- Cr2TeO6 [P42/mnm], (001) surface, 4.6 Å film: r²SCAN largest single-site spin moment (m_max) 2.466 μ_B
- monoclinic CaSnGe3O9 [C2]: r²SCAN volume 13.1 A^3/atom
- Mg3MoN3 [Cmcm]: PET-OMAD-S (machine-learned potential) bulk modulus K 123 GPa
- tetragonal Sc4TiAs5 [I4/m], neutral V_As (next to 4 Sc and 2 Ti), vs. pure elements, 40 atoms/cell: DFT-LDA (remark: doubtful: it includes the strain energy of another functional's geometry) ΔEf 3.38 eV
- orthorhombic In2AlP3 [C2221]: DFT-LDA calculated maximum bandgap in the neighbourhood of the Fermi energy 1.133 eV, calculated HOMO-LUMO gap 1.133 eV
- trigonal Y6Cu2Sn2SeS13 [P3]: HSE calculated maximum bandgap in the neighbourhood of the Fermi energy 2.601 eV, calculated HOMO-LUMO gap 2.601 eV
- cubic ScTaRuIr [F-43m], neutral V_Ta, vs. pure elements, 32 atoms/cell: r2SCAN+SOC ΔEf 0.80 eV
- tetragonal Sc2GeSe4 [I41/amd], Pb_Ge, substitution level 1/4: HSE calculated maximum bandgap in the neighbourhood of the Fermi energy 1.317 eV, calculated HOMO-LUMO gap 1.317 eV
- (10-10) hexagonal Mg3Y3IrPt2 surface [P-62m], 6.3-Å-thick slab: DFT-LDA vacuum work function 2.88 eV
- (11-20) rhombohedral CoCuAl3 surface [R3m], 4.1-Å-thick slab: HSE net magnetic moment μ 0.37 μB/atom
- Pd5Zn [P-62m], (10-10) surface, 16.3 Å film: DFT-LDA near-Fermi-level density of states (DOS, window half-width ≈ 0.2 eV) 1.565 states/eV per atom
- monoclinic Mg2La3Ag [C2/m], Y_La (next to 4 Ag, 6 La and 4 Mg), substitution level 1/12: HISS near-Fermi-level density of states (DOS, window half-width ≈ 0.4 eV) 0.795 states/eV per atom
- orthorhombic Ba4Pt8AsP3 [C222]: r²SCAN volume 26.5 A^3/atom
- (100) tetragonal Sr2SnSb2 surface [P4/mbm], 12.3-Å-thick slab: r²SCAN surface energy per unit area 0.35 J m-2
- monoclinic Sr2WAgO6 [C2/m], Ca_Sr, substitution level 1/6: HSE (remark: doubtful: the cells may differ in a second way, such as a distortion that only some of them made, so their differences needn't come from the stated change) near-Fermi-level density of states (DOS, window half-width ≈ 0.4 eV) 0.151 states/eV per atom
- trigonal Rb2PuCl6 [P-3m1]: r²SCAN largest single-site spin moment (m_max) 4.325 μ_B
- orthorhombic Co4BC [Fdd2]: MACE-MPA-0 (machine-learned potential) (remark: doubtful: it relaxed to a cell whose proportions differ from the given one's by over 8%) bulk modulus K 199 GPa
- tetragonal BaMgO2 [P4/nmm], H_O (6-fold site), substitution level 1/16: r2SCAN+D3(BJ) (remark: doubtful) total spin magnetic moment of the cell 0.000 μ_B, largest single-site spin moment (m_max) 0.000 μ_B
- Heusler MnCo2Sn, Li_Co, 25% Li doping: AM05 near-Fermi-level density of states (DOS, window half-width ≈ 0.4 eV) 0.542 states/eV per atom, spin polarization P close to the Fermi level 11.47 %, total spin magnetic moment of the cell 8.809 μ_B, largest single-site spin moment (m_max) 3.177 μ_B
- SrMgGe [Pnma], (001) surface, 8.5 Å film: GGA-PBEsol vacuum work function 2.44 eV
- 4Hb-tantalum(IV) selenide [P63/mmc], Hf_Ta (site 2 of 2), substitution level 1/12: rVV10 lattice parameter along the a axis 3.534 Å, cell parameter along the c axis 25.35 Å, ⟨d⟩ from the doped site to its 6 NNs 2.701 Å, volumetric strain based on volume per atom 1.215 %
- hexagonal TaWV2S8 [P-6m2]: HSE06+D3(BJ) near-Fermi-level density of states (DOS, window half-width ≈ 0.4 eV) 0.119 states/eV per atom, spin polarization P close to the Fermi level -18.64 %, largest single-site spin moment (m_max) 1.044 μ_B
- CdIn4As4Se [R3m]: r²SCAN lattice parameter along the a axis 4.321 Å, cell parameter along the c axis 53.05 Å
- BaRhPdSb2, (100) film, about 9 Å thick (on the ordered crystal's own axes), with Co for the outermost Rh: GGA-PBEsol near-Fermi-level density of states (DOS, window half-width ≈ 0.2 eV) 0.752 states/eV per atom, spin polarization P close to the Fermi level -20.51 %, largest single-site spin moment (m_max) 0.847 μ_B